Calculated properties

| crystal | case | functional | remark | isotropic HFCC for lanthanum-139 [MHz] | anisotropic HF constant b of ¹³⁹La (defined by A∥ = a + 2b) [MHz] |
|---|---|---|---|---|---|
| hexagonal La2O3 | vacancy–yttrium defect pair (V_O–Y_La), charge +1, spin 1/2, on the O site with 6 La at a mean 2.73 Å, about Cs symmetry, nucleus: La with 6 O at 2.31 to 2.76 Å, 3.89 Å from the atom with the most spin, mean of 2 alike | DD-PBE0 on HSE06 geometries | the isotropic part lacks core polarization | 121 | 19.9 |